Computed values

When a L12 Al₃Gd(210) slab is calculated with r²SCAN, the work function is 3.4 eV.

We ran r²SCAN on the (010) facet of cesium yttrium germanide (CsY₄Ge₅) (Cmcm) and found that its work function is 1.8 eV.

We ran r²SCAN on the (022̄1) facet of lithium aluminum oxide (Li₁₂Al₁₃O₂₆) (R3̄) and found that its work function is 6.6 eV.

When the (001) surface of W6AlGe (Pmma) is calculated with r²SCAN, the work function is 3.8 eV.